Simulation summary

interstitial hydrogen near the interface between amorphous Al₂O₃ and monolayer MoS₂, 0.4 Å from interface 1 on the monolayer MoS₂ side, q = +1: bonded to 1 O, q = -1: bonded to 1 S / r2SCAN+rVV10 (remark: one site in one model; a metastable level in HSE06; includes a wider rearrangement of the stack; the same calculation in HSE06 missed its lab check) / CTL (0/-1) referenced to the VBM of single-layer MoS₂: 1.57 eV
Mo_Si substitutional defect near the interface of amorphous SiO₂ on 1L MoS₂, a-SiO₂ side, 6.9 Å from interface 2, site with 4 O nearest neighbors / TASK (remark: one site in one model; one charge is only metastable; includes a wider rearrangement of the stack; the same calculation in HSE06 missed its lab check) / CTL (0/-1) referenced to the VBM of single-layer MoS₂: 3.40 eV
an O dangling bond (backed by two Hf) near the interface of amorphous HfO2 on monolayer MoS2, 1.2 Å into the amorphous HfO2 from interface 2 / TASK (remark: one site in one model; a metastable level in HSE06; the same calculation in HSE06 missed its lab check) / CTL (0/-1) referenced to the VBM of single-layer MoS₂: 0.01 eV